Within r2SCAN, Ba4As2HBr [R-3m] (+3% biaxial strain in the (0001) plane) is found to have an E(ε) − E(0) of 7.538 meV atom⁻¹ and a mean biaxial stress (tension positive) of 1.050 GPa.
In5As2Sb3 [R3m] was studied in r2SCAN+D4, where its cell volume per atom equals 32 Å³ per atom.
Within PBEsol, Ag2B2SeTe3 [C2] (+3% biaxial strain in the (001) plane, other dimensions held) is found to have a softest optical mode frequency at q = 0 (negative if unstable) of 31.10 cm⁻¹.
Within G0W0+BSE, Al3InMg2O8 [R-3m] is found to have a refractive index at λ = 589 nm from the Bethe–Salpeter equation of 1.745.
L12 Pt3Ag [Pm-3m] (+1.6% uniaxial strain along [001]) was studied in PBEsol, where its softest optical mode frequency at q = 0 (negative if unstable) equals 120.0 cm⁻¹.
LaCuAl2Ga [I4mm] (+3% biaxial strain in the (001) plane) was studied in rMS-RPBEl, where its cell volume per atom equals 20 Å³ per atom.
Within PBEsol, Rh2SrSiAs [I4mm] is found to have a cell volume per atom of 18 Å³ per atom.
AlB2N3 [I-4m2] (+0.5% biaxial strain in the (001) plane) was studied in PET-OMat-S (machine-learned potential), where its lattice thermal conductivity at room temperature, averaged over x, y and z equals 151.1 W m-1 K-1, its κL perpendicular to c at room temperature equals 176.3 W m-1 K-1 and its average lattice thermal conductivity of the isotopically pure crystal at room temperature equals 161.4 W m-1 K-1.